Computed values

[hybrid DFT (HSE06)] Al8SbAs7 (F-43m), B on Al's site, an ordered alloy, on the 16e site with 3 As + 1 Sb neighbours at a mean 2.49 Å: shortest B–As bond length, q = 0 = 2.17 angstrom, B dopant offset from the lattice site at q = 0 = 0.03 angstrom
[DD-RSH-CAM] ordered Ga0.875Al0.125As (F-43m, No. 216), B_{i}, an ordered alloy (remark: the guest may have taken a host atom's site): shortest B–As bond length, q = +3 = 2.10 angstrom